Calculated properties

clean Si-Co-Si trilayer-terminated CoSi2(111), O atom (in CO; bonded to C) of reacted Co(CO)3(NO) (split into C2CoNO3 (on Co and Si) and CO (on Co)), adsorption density 0.91 nm⁻² / RPBE ΔSCF on r2SCAN+rVV10 geometries (remark: not checked against measurements; other products may be lower) / BE(O 1s) + Φ(adsorbate-free surface) − BE(O 1s, O bonded to C in Co(CO)3(NO) gas): -2.87 eV
HfZrO4 (Pc, monoclinic), tungsten dopant on a hafnium site, M_tot = 1 μ_B at q = -3, M_tot = 0 μ_B at q = -4 / HISS (remark: this method missed its lab check) / E(3−/4−) - E_VBM: 6.22 eV / E_CBM - E(3−/4−): 0.28 eV
Ge-H oxidation of the Ge model cluster Ge(GeH3)F2-H by HO2⁻(aq), explicit solvation by 3 extra H2O, etchant conc. 1 M, nonconcerted oxidation, alternate mechanism to the lowest found / LC-ωPBE-D3(BJ)/SMD//B3LYP-D4 (remark: this method missed its lab check; ωB97M-V's barriers for Ge and SiGe are far above those from measured etch rates) / activation free energy at 25 °C (largest rise from the reactants or any earlier minimum): 166.2 kJ/mol
tetragonal Hf0.5Zr0.5O2:C (P42/nmc, C at 3.12% of cations), fully relaxed Zr16Hf15CO64 supercell, one special quasi-random structure / HSE06 on r2SCAN+rVV10 geometries (remark: not checked against measurements; the tetragonal cell is distorted, and is tetragonal only on average) / highest occupied level relative to that of the polar Pca2_1 phase, aligned at the anions: -0.17 eV / conduction band minimum relative to that of the polar Pca21 phase (aligned at the anions): 0.31 eV
B4 ZnO, nickel dopant on a zinc site, 1 × 10^20 defects per cm^3, each with charge +1 and 3 unpaired electrons, no phonon scattering by free carriers / r2SCAN + T-matrix and Boltzmann transport (remark: this method missed its lab check on dopants that give free carriers; leaves out scattering by the defect's spin or reorientation; the longest shear waves are probably too slow) / mean inverse phonon lifetime at 0.5 THz from the defect mass difference alone: 0.00013 ns⁻¹ / mean inverse phonon lifetime at 1 THz from the defect mass difference alone: 0.0019 ns⁻¹
orthorhombic NiSi (Pnma, orthorhombic), diffusion of nickel-site platinum via nickel vacancies, path: the lowest for long-range travel along one line / RPBE (remark: a rival form or path lies close; not checked against measurements) / activation volume for migration (positive when the barrier increases with pressure): 3.5 Å3 / rate of change of the diffusion barrier with equibiaxial tensile strain in the (001) plane: -2 meV/% / strain derivative of the migration barrier for uniaxial stress along [100] (tensile strain positive): 22 meV/%
monoclinic Ga2O3, complex of a nitrogen dopant on an oxygen site and a missing gallium atom, defect charge +3, Ga site with CN = 4 and O site with CN = 3, C1 (pseudo-Cs) symmetry / PBEsol at r2SCAN's lattice (remark: the defect's name may not fit its relaxed structure) / average distance between the defect N atom and 3 neighboring O atoms: 1.338 Å
monoclinic ZrO2, lead dopant on a zirconium site, minimum-energy configuration at every charge state / HSEsol (remark: not checked against measurements) / defect relaxation volume in charge state +1 at EF = E_VBM: 4.0 Å3 / ΔV_rel (q = +1, EF = EC): 5.1 Å3
the gas-phase reaction Mg(EtCp)2 + H2O → Mg(EtCp)(OH) + EtCpH / ωB97M(2)//PBE0-D3(BJ) (remark: not checked against measurements) / 298 K reaction enthalpy: 37.7 kJ/mol
elementary step Al(CH3)2Br* + * → Al(CH3)Br* + CH3* on Al-terminated Al3Ta(110) / optB88-vdW//rev-vdW-DF2 (remark: this method puts whole depositions too far uphill) / ΔrE for separately adsorbed species: 0.22 eV
oxygen-deficient Gd-doped rutile TiO2 (2 Ti-site Gd and 1 O vacancy in 16 f.u.), lowest-energy arrangement identified, zero stress, space group P1, ideal rutile cell setting with a ≤ b / r2SCAN+rVV10 (remark: not checked against measurements; the rutile cell is partly reconstructed; the rutile cell can't hold a distortion that may lower it; undoped rutile TiO2 comes out much too soft; includes local shifts around the defects) / average polar displacement of Ti along a: 0.050 Å / mean polar displacement Δ_Ti along b: 0.045 Å / average polar displacement of Ti along c: 0.034 Å
hydroxylated α-Al2O3(0001) with a bridging OH density of 15.3 nm⁻², band of the bend of OH bonded to two Al and Hf (the higher in wavenumber of 2 such; 2 modes per cell) at the reacting site before the step O-H* + O-HfCl3* → (O)2HfCl2* + HCl (earlier: HfCl4 binds at O-H and loses Cl as HCl), cell covering 1.4 square nanometres / r2SCAN+rVV10 (remark: such values missed their lab check in r2SCAN+rVV10) / lowest harmonic frequency in the band: 1101 cm⁻¹ / harmonic wavenumber of the highest mode in the band: 1112 cm⁻¹
bond scission of adsorbed BCl3 that gives BCl2* and Cl* on rhodium (211) / optB88-vdW//rev-vdW-DF2 (remark: not checked against measurements) / ΔrE for separately adsorbed species: -0.92 eV
surface reaction SiClOC(CH3)(CHC(CH3)(O))(ads) → acac(ads) + SiCl(ads) on MnP-type RhSi(011) with Si termination (lattice parameters b < a < c), acac: acetylacetonate / rev-vdW-DF2 (remark: not checked against measurements) / ΔrE for separately adsorbed species: 0.93 eV
gas-phase reaction Al(N(CH3)2)2(hfac) → Al(N(CH3)2)2 + hfac, hfac: hexafluoroacetylacetonate / a collision-limit estimate on r2SCAN-D4//PBE0-D3(BJ) with Lindemann falloff (remark: not checked against measurements) / decadic logarithm of the maximum rate coefficient in s⁻¹ at 300 °C in 100 Pa of N2: -29.4
adsorbed AlH3 on Al/Ir-terminated IrAl(110) / detailed balance with unit sticking on optB88-vdW//rev-vdW-DF2 (remark: the same calculation in rev-vdW-DF2 missed its lab check on binding energies; a bond is so stretched that an adsorbate may be little more than its pieces) / lg(k_des/s⁻¹) at T = 200 °C: -20.3 / lg(k_des/s⁻¹) at T = 300 °C: -14.0 / lg(k_des/s⁻¹) at T = 400 °C: -9.6
(101) surface of α-cristobalite SiO2 with a single-silanol density of 4.9 nm⁻², etch step (*O)3SnF + H2O(g) → (*O)2SnF(OH)···*OH (H2O adding across the Sn-O back bond; Sn in place of the reacting Si atom), computational cell spanning 1.63 nm² in the surface plane / transition-state theory on HSE06-D3(BJ)//r2SCAN+rVV10 with a ωB97M-V cluster correction (remark: r2SCAN+rVV10 missed its lab check on barriers) / decadic logarithm of the barrier-crossing frequency per vacant site in s⁻¹ from the gas at 1 Torr and 250 °C: 3.3 / decadic logarithm of the barrier-crossing frequency per vacant site in s⁻¹ from the gas at 1 Torr and 600 °C: 2.8 / log₁₀ of the surface reaction rate constant k (s⁻¹) from the adsorbed state at 25 °C: 1.5 / log₁₀ of the surface reaction rate constant k (s⁻¹) from the adsorbed state at 250 °C: 6.5 / log₁₀ of the surface reaction rate constant k (s⁻¹) from the adsorbed state at 600 °C: 9.1
reaction H2O* + O* → 2 OH* on Ru(0001) precovered with 11.8 O per nm², 1.02 nm² of surface per periodic cell / rev-vdW-DF2 (remark: this method missed its lab check on clean surfaces' barriers; the layer rearranges into a higher form than its reference, and a lower one may exist) / transition-state energy relative to the separately adsorbed reactants: 0.85 eV
Si (Fd-3m, cubic), under [110] uniaxial tensile stress / DFT-r2SCAN / lowest normal-mode frequency of a small supercell at tensile strain ε = 20% (centre-of-mass translations omitted, negative for an unstable mode): 3.65 THz
aqueous-phase scission of the Si-O linkage by H3PO4 in the Si(OSiH3)2(CH3)-OSiH3 cluster representing a low-κ SiCOH dielectric, 3 additional explicit H₂O, etchant at 1 mol L⁻¹, associative reaction path / LC-ωPBE-D3(BJ)/SMD//B3LYP-D4 (remark: this method missed its lab check; in ωB97M-V/SMD it lies below a neighboring minimum, so is no barrier from that side) / Gibbs free energy of the first transition state (Si-O bond formation) relative to the separated reactants at 25 °C: 78.5 kJ/mol
gas-phase dissociative electron attachment e⁻ + CH2tBu → Me2C=CH2 + CH3⁻, parent molecule: neopentyl radical / B2GP-PLYP-D3(BJ)//ωB97X-D3(BJ) (remark: not checked against measurements) / 0 K thermochemical threshold energy: 0.83 eV
4H-SiC, complex of a boron dopant on a carbon site and a boron dopant on a carbon site, 4H polytype, charge +1, spin 1/2, on the quasi-cubic site of C and the quasi-cubic site of C, about C1 symmetry, nucleus: C with 4 Si at 1.84 to 1.91 Å, 3.12 Å from the atom with the most spin / DFT-HSE06 (remark: probably depends on the cell's size) / ¹³C hyperfine tensor eigenvalue with the smallest absolute value: -0.41 MHz / principal ¹³C hyperfine coupling constant of intermediate magnitude: -1.08 MHz / A(¹³C) principal value (largest in magnitude): 15.7 MHz / core contribution to A_iso(¹³C): -5.93 MHz
O vacancy holding two H in amorphous In-Ga-Zn oxide (In:Ga:Zn = 10:1:1) / HISS (remark: a learned potential made the glass; not checked against measurements) / standard deviation over sites of the reaction energy per H for filling the vacancy from H2 gas, charge state 0 empty and 0 filled, Fermi level at the CBM: 0.29 eV / standard deviation over sites of the reaction energy per H for filling the vacancy from H2 gas, charge state +2 empty and 0 filled, Fermi level at the CBM: 0.35 eV
monoclinic (P21/c) HfO2 with Eu on 6.25% of the cation sites and compensating vacancies on 1.56% of the O sites, stress-free, one quasi-random Hf30Eu2O63 cell / DFT-r2SCAN (remark: not checked against measurements; 4f levels left out) / calculated band-gap energy (counting any defect levels): 4.40 eV